Computed values

RPA@PBEsol gives VCrB$_4$ (vanadium chromium boride) (Pmmm) (remark: doubtful: it includes the strain energy of another functional's geometry) an enthalpy of mixing ΔH$_{mix}$ from the P6/mmm end members VB$_2$ and CrB$_2$ of -0.179 meV/atom. DFT (PBEsol) predicts that TiVZn$_4$ intermetallic (P4/mmm) has an intrinsic resistivity at 300 K of 15.8 μΩ-cm. hybrid DFT (HSE06) predicts that LaNb2Ru3 (P4/mmm) has a cell volume per atom of 17.8 A^3/atom. GAM gives V2Ru (P4/mmm) (remark: without LO-TO splitting) a highest-frequency Γ mode without LO–TO splitting of 325 1/cm. AM05 predicts that Ca3MgC8 (Immm) has a m$_e$* of 0.49 m_e. WC gives RbLaTl₂I₆ (R3) a formation energy of -1.41 eV/atom. DFT (PBEsol) predicts that K2Li2ZrTe4 (C222) has a directional harmonic mean hole mass ⟨1/m$_h$*⟩⁻¹ of 0.582 m_e, a G$_H$ of 6.45 GPa, an aggregate Young's modulus Y (VRH) of 16.83 GPa, a Voigt-Reuss-Hill Poisson ratio ν$_{VRH}$ of 0.305 and a longitudinal sound velocity v$_l$ (polycrystalline) of 2.439 km/s. HSE06+D3(BJ) predicts that Bi2S2Te (C2/m) (-1.5% uniaxial strain along [100]) has a lowest q = 0 optical phonon frequency ν$_{opt}$ (minus sign if imaginary) of 48.30 1/cm. mBJ predicts that Na$_2$CuAs (sodium copper arsenide) (Cmcm) (uniaxial strain ∥ [001]: -1%) has a calculated direct band gap of 1.581 eV. rVV10 gives Hf$_2$TiSe$_6$ (hafnium titanium selenide) (C2/m) a cell volume per atom of 25.4 A^3/atom. r2SCAN+rVV10 predicts that PtSn$_3$S$_7$Te (R3m) has a formation energy of -0.50 eV/atom. HSE12s predicts that Rb$_2$AgRhH$_6$ (rubidium silver rhodium hydride) (P$\bar{3}$m1) (-4.5% biaxial strain in (0001), no Poisson relaxation) has a calculated energy gap of 3.49 eV.